Calculated properties

cubic Si (Fd3̄m, no. 227), Si-site Ti impurity at the Frank partial bounding an extrinsic stacking fault, Burgers vector 1/3⟨111⟩, line along ⟨110⟩, fault plane (111), core structure: 5/7 ring, with every atom fourfold, one defect per 15.4 Å of line | HSE06 on r²SCAN geometries (remark: the same calculation in r2SCAN missed its lab check) | binding energy to the dislocation in charge state 0 (positive = attractive) 1.84 eV
hexagonal SiC (P6₃mc, no. 186), C-site vacancy at the core of an a-type threading edge dislocation, 4H crystal, dislocation running along [0001], b = 1/3⟨11-20⟩, plane of glide (11̄00), energetically preferred core of those found, line coverage of one defect per 10.1 Å | HSE06 on r²SCAN geometries (remark: the same calculation in r2SCAN missed its lab check in Si; may not be converged with the cell's size; a better reconstructed core would probably bind less) | binding energy to the dislocation (positive = attractive) at a Fermi level 0.97 eV above the VBM 4.02 eV | binding energy to the dislocation (positive = attractive) at a Fermi level 1.89 eV above the VBM 5.35 eV
cubic Ir (Fm3̄m, no. 225), Ir-site Ta impurity at the 60° dislocation (b = 1/2⟨110⟩), dislocation with b = 1/2⟨110⟩ lying along ⟨110⟩ in the (111) slip plane, defect–image distance 8.1 Å along the line | GGA-PBEsol (remark: the same calculation in r2SCAN missed its lab check in other metals) | dislocation binding energy E_b (E_b > 0 means attraction) 0.56 eV
GaN (P63mc), In on Ga's site at the threading edge (a-type) dislocation, Burgers vector 1/3⟨11-20⟩, line along [0001], glide plane (1-100), core structure: 5/7 ring, one defect per 10.4 Å of line | r²SCAN (remark: this method missed its lab check in Si) | binding energy to the dislocation in charge state 0 (positive = attractive) 0.97 eV
cubic Mo (Im3̄m, no. 229), 1/2⟨111⟩ edge dislocation with an H interstitial, dislocation with b = 1/2⟨111⟩ lying along ⟨112⟩ in the (110) slip plane, defect–image distance 7.7 Å along the line | GGA-PBEsol (remark: the same calculation in r2SCAN missed its lab check in other metals) | dislocation binding energy E_b (E_b > 0 means attraction) 0.76 eV
cubic GaAs (F4̄3m, no. 216), Te_As at the As core of the 30° Shockley partial dislocation, Burgers vector 1/6⟨112⟩, line along ⟨110⟩, glide plane (111), core structure: glide set, with its core atoms paired along the line, one defect per 16.0 Å of line | r²SCAN (remark: this method missed its lab check in Si; the core shifts or is rebuilt, so it depends on the defects' spacing; includes the potential of a charged line, which depends on the cell) | binding energy to the dislocation (positive = attractive) at a Fermi level 0.1 eV above the VBM 0.05 eV | binding energy to the dislocation (positive = attractive) at a Fermi level 0.65 eV above the VBM 0.84 eV
Cu (Fm-3m), Al on Cu's site at the 1/2⟨110⟩ edge dislocation, Burgers vector 1/2⟨110⟩, line along ⟨112⟩, glide plane (111), one defect per 8.7 Å of line | GGA-PBEsol (remark: the same calculation in r2SCAN missed its lab check) | dislocation binding energy E_b (E_b > 0 means attraction) 0.13 eV
hexagonal Ru (P6₃/mmc, no. 194), Ru interstitial at a prismatic ⟨a⟩ edge dislocation, slip vector 1/3⟨11-20⟩, slip plane (11̄00), dislocation line parallel to [0001], linear defect density 1 per 8.5 Å | GGA-PBEsol (remark: the same calculation in r2SCAN missed its lab check in other metals; may not be converged with the cell's size) | dislocation binding energy E_b (E_b > 0 means attraction) 8.57 eV
cubic Ge (Fd3̄m, no. 227), substitutional Sb on the Ge site at the 90° Shockley partial dislocation, Burgers vector 1/6⟨112⟩, line along ⟨110⟩, glide plane (111), core structure: glide set, with the double-period reconstruction, one defect per 16.1 Å of line | r²SCAN (remark: this method missed its lab check in Si) | binding energy to the dislocation in charge state +1 (positive = attractive) 0.23 eV
cubic W (Im3̄m, no. 229), substitutional Mg on the W site at the 1/2⟨111⟩ edge dislocation, dislocation with b = 1/2⟨111⟩ lying along ⟨112⟩ in the (110) slip plane, defect–image distance 7.7 Å along the line | GGA-PBEsol (remark: the same calculation in r2SCAN missed its lab check) | dislocation binding energy E_b (E_b > 0 means attraction) 0.87 eV